SnCu2TeS2 [Cmc21] by r²SCAN+rVV10 => shear modulus 26 GPa, E-modulus 69 GPa